Simulation summary

| Crystal | Space group | Method | Energy relative to the Cmce phase (form 1) [meV per atom] |
|---|---|---|---|
| α-SnO | P4/nmm | r2SCAN+D3(BJ) | -153.0 |